First-principles data

B5 Be1 Ce1 Fe2 (Imm2), (1 0 1) surface / DFT-r2SCAN / γ_surf 2.20 J/m2
BeP2O6 (I-42d) / DFT-r2SCAN / total magnetic moment per atom 0.00 Bohr magnetons per atom
Co5 Si3 (I4/mcm), (0 0 1) surface / DFT-r2SCAN / work function 4.57 eV
Lu1 Os1 Te4 Tm4 (P-1) / r2SCAN+rVV10 / V/N 27.6 Å3/atom
B18 C3 Tm1 (Imm2) / DFT-r2SCAN / V/N 7.7 Å3/atom
ZrNbMoN5 (Pnma) / DFT-r2SCAN / V/N 13.2 Å3/atom
Co1 I4 O12 (P2_1) / r2SCAN+U (remark: the magnetic order is undecided) / maximum magnetic moment on an individual atom 0.43 μ_B / magnetisation μ0M 0.05 T / energetic preference for ferromagnetism over the lowest-lying alternative ordering 0.0 meV per magnetic atom
Ba2 Cr1 O6 Ru1 (R-3m) / DFT-r2SCAN / D_calc 6.57 g cm⁻³ / E_hull (compound itself excluded from the hull) 10 meV per atom / cohesive energy 5.50 eV atom⁻¹
F13 Fe7 Li5 O3 (P1) / r2SCAN+U (remark: the magnetic order is undecided) / total magnetic moment per atom 0.43 Bohr magnetons per atom
Ag3 K3 P2 (R-3m) / AFQMC on cohesion (with the RPA's size correction) / cohesive energy from auxiliary-field quantum Monte Carlo 2.62 eV atom⁻¹ / correlation fraction of the cohesive energy (E_coh^corr/E_coh) 60 %
As4 Fe1 O1 Y4 (P-4m2) / r2SCAN+rVV10 / total magnetic moment per atom 0.00 Bohr magnetons per atom
Hf1 In1 S5 Sc1 (I4_1/amd) / r2SCAN+rVV10 / computed band gap Eg 1.51 eV
sulphur (S) (Pa-3), (1 1 1) surface / r2SCAN+D4 / γ_surf 0.12 J/m2
GaHfN2 (Pm) / DFT-r2SCAN / D_calc 9.53 g cm⁻³ / E_hull (compound itself excluded from the hull) 55 meV per atom / cohesive energy 5.95 eV atom⁻¹ / density of states at the Fermi energy 0.11 per eV per atom
Gd1 In1 O2 (P4/nmm) / DFT-r2SCAN / V/N 17.5 Å3/atom
F8 Mn3 Pd1 (R-3), start: r²SCAN / G₀W₀@r2SCAN / Eg (G0W0/r2SCAN) 2.79 eV / minimum spin-conserving direct band gap (r2SCAN+G0W0) 2.95 eV / spin splitting of the conduction band edge (r2SCAN+G0W0) 2.11 eV / valence band edge spin splitting (G0W0 on r2SCAN) 1.17 eV
Co5 Mn2 Sb1 (Amm2) / DFT-r2SCAN / D_calc 8.65 g cm⁻³ / E_hull (compound itself excluded from the hull) 68 meV per atom / cohesive energy 4.15 eV atom⁻¹ / density of states at the Fermi energy 0.41 per eV per atom
α-magnesium silver antimonide / r2SCAN+rVV10 / total magnetic moment per atom 0.00 Bohr magnetons per atom
Pd2CoSi (Pnma), (031) surface / DFT-r2SCAN / γ_surf 1.68 J/m2
Ga3 La1 O6 (C2), no spin / DFT-r2SCAN / ΔEf -2.40 eV atom⁻¹
La2Nb2O7 (Fd-3m), (331) surface / DFT-r2SCAN / γ_surf 0.90 J/m2
Ir1 Ni1 (P4/mmm) / DFT-r2SCAN / magnetic polarization (J = μ_0M) from r2SCAN 0.00 T
Ba1 Cu4 N2 (P-1), no spin / DFT-r2SCAN / V/N 15.2 Å3/atom
Sr7Tc8O24 (Pm-3m) / DFT-r2SCAN / ΔEf -2.33 eV atom⁻¹